compound & symmetry & case & theory & remark & result \\
\hline
theta-Al2O3 & C2/m & neutral O vacancy (site 2 of 3), 30-atom cell & DFT (PBEsol) & - & average nearest-neighbor outward relaxation at the defect site -0.030 Å; displacement d$_{max}$ of the most displaced host atom 0.201 Å \\
paraelectric CsH$_2$PO$_4$ & - & neutral oxygen-site vacancy ($\mathrm{V_{O}}$) (5-fold site), supercell of 32 atoms & hybrid DFT (HSE06) & doubtful: the cell's symmetry or starting geometry may have kept it from a lower structure & theoretical largest E$_g$ near the Fermi energy 6.491 eV; theoretical energy gap between occupied and unoccupied states 6.491 eV \\